1. C5H10N2S5 [P-1, #2]: r²SCAN+rVV10 electrons per atom (filled shells, C 2p) 2.7, band centre from the valence band top (filled shells, C 2p) -5.44 eV, electrons per atom (filled shells, H 1s) 0.6, band centre from the valence band top (filled shells, H 1s) -5.82 eV, electrons per atom (filled shells, N 2p) 3.4, band centre from the valence band top (filled shells, N 2p) -5.79 eV
2. Na3CoIn3O8 [R-3m, #166]: r²SCAN+U electrons per atom (filled shells, Co 3d) 6.9, band centre from the valence band top (filled shells, Co 3d) -3.22 eV, electrons per atom (filled shells, In 5s) 0.6, band centre from the valence band top (filled shells, In 5s) -4.46 eV, electrons per atom (filled shells, In 5p) 0.7, band centre from the valence band top (filled shells, In 5p) -2.93 eV
3. KCrP2Se2S5 [C2, #5]: r²SCAN+rVV10 electrons per atom (filled shells, K 3p) 6.0, band centre from the valence band top (filled shells, K 3p) -13.32 eV, electrons per atom (filled shells, Cr 3d) 4.7, band centre from the valence band top (filled shells, Cr 3d) -1.82 eV, electrons per atom (filled shells, P 3p) 2.9, electrons per atom (filled shells, Se 4p) 4.5
4. Ti5CN4 [Immm, #71]: r2SCAN electrons per atom (filled shells, Ti 3d) 2.5, band centre from the Fermi level (filled shells, Ti 3d) -4.06 eV, electrons per atom (filled shells, C 2p) 3.4, band centre from the Fermi level (filled shells, C 2p) -3.94 eV, electrons per atom (filled shells, N 2p) 4.2, band centre from the Fermi level (filled shells, N 2p) -5.42 eV
5. LaMg4 [Immm, #71]: r2SCAN electrons per atom (filled shells, La 5d) 3.1, band centre from the Fermi level (filled shells, La 5d) -1.32 eV, electrons per atom (filled shells, La 4f) 0.1, band centre from the Fermi level (filled shells, La 4f) -0.71 eV
6. C3H7NNiO7 [P212121, #19]: r²SCAN+U+rVV10 electrons per atom (filled shells, N 2p) 3.6, band centre from the valence band top (filled shells, N 2p) -8.25 eV, electrons per atom (filled shells, H 1s) 0.6, band centre from the valence band top (filled shells, H 1s) -6.65 eV, electrons per atom (filled shells, Ni 3d) 8.2, band centre from the valence band top (filled shells, Ni 3d) -2.06 eV
7. Ba3Cu2As4 [C2/m, #12]: r²SCAN+rVV10 electrons per atom (filled shells, Ba 5p) 6.0, band centre from the Fermi level (filled shells, Ba 5p) -13.69 eV, electrons per atom (filled shells, Cu 3d) 9.8, band centre from the Fermi level (filled shells, Cu 3d) -3.20 eV, electrons per atom (filled shells, As 4s) 1.8, band centre from the Fermi level (filled shells, As 4s) -10.75 eV
8. Sr2PdPt3Al4 [P-4m2, #115]: r2SCAN electrons per atom (filled shells, Pd 4d) 9.4, band centre from the Fermi level (filled shells, Pd 4d) -3.64 eV, electrons per atom (filled shells, Pt 5d) 9.2, band centre from the Fermi level (filled shells, Pt 5d) -3.77 eV, electrons per atom (filled shells, Al 3p) 2.2, band centre from the Fermi level (filled shells, Al 3p) -3.22 eV
9. LaCe3Ti4O12 [Pm, #6]: r²SCAN+U electrons per atom (filled shells, La 5d) 1.2, band centre from the valence band top (filled shells, La 5d) -5.59 eV, electrons per atom (filled shells, La 4f) 0.2, band centre from the valence band top (filled shells, La 4f) -4.44 eV, electrons per atom (filled shells, Ce 5d) 1.2, band centre from the valence band top (filled shells, Ce 5d) -5.59 eV
10. La3PdGe3 [C2/m]: r2SCAN electrons per atom (filled shells, Ge 4s) 1.3, band centre from the Fermi level (filled shells, Ge 4s) -8.46 eV, electrons per atom (filled shells, Ge 4p) 2.8, band centre from the Fermi level (filled shells, Ge 4p) -2.37 eV
11. CsCmO3 [Pm-3m, #221]: r2SCAN electrons per atom (filled shells, Cs 5p) 5.9, band centre from the Fermi level (filled shells, Cs 5p) -6.06 eV, electrons per atom (filled shells, Cm 6d) 1.5, band centre from the Fermi level (filled shells, Cm 6d) -2.81 eV, electrons per atom (filled shells, Cm 5f) 6.8, band centre from the Fermi level (filled shells, Cm 5f) -2.04 eV
12. CoPt4 [I4/mmm, #139]: r2SCAN electrons per atom (filled shells, Co 3d) 7.6, band centre from the Fermi level (filled shells, Co 3d) -2.85 eV, electrons per atom (filled shells, Pt 5d) 9.0, band centre from the Fermi level (filled shells, Pt 5d) -3.43 eV
13. Ti2FeCo3 [R-3m]: r2SCAN electrons per atom (filled shells, Ti 3d) 2.9, band centre from the Fermi level (filled shells, Ti 3d) -2.15 eV, electrons per atom (filled shells, Fe 3d) 6.7, band centre from the Fermi level (filled shells, Fe 3d) -3.09 eV, electrons per atom (filled shells, Co 3d) 7.8, band centre from the Fermi level (filled shells, Co 3d) -2.81 eV
14. LiScNiPb [F-43m, #216]: r2SCAN electrons per atom (filled shells, Sc 3d) 2.0, band centre from the valence band top (filled shells, Sc 3d) -1.84 eV, electrons per atom (filled shells, Ni 3d) 8.9, band centre from the valence band top (filled shells, Ni 3d) -1.86 eV, electrons per atom (filled shells, Pb 6s) 1.5, band centre from the valence band top (filled shells, Pb 6s) -9.62 eV
15. K2BiAuCl6 [P1, #1]: r²SCAN+rVV10 electrons per atom (filled shells, K 3p) 6.0, band centre from the valence band top (filled shells, K 3p) -12.10 eV, electrons per atom (filled shells, Bi 6s) 2.0, band centre from the valence band top (filled shells, Bi 6s) -9.11 eV, electrons per atom (filled shells, Bi 6p) 1.9, electrons per atom (filled shells, Au 5d) 9.6
16. C18H10Cl2N4O4 [P-1, #2]: r²SCAN+rVV10 electrons per atom (filled shells, N 2p) 3.6, band centre from the valence band top (filled shells, N 2p) -3.67 eV, electrons per atom (filled shells, Cl 3p) 5.1, band centre from the valence band top (filled shells, Cl 3p) -3.26 eV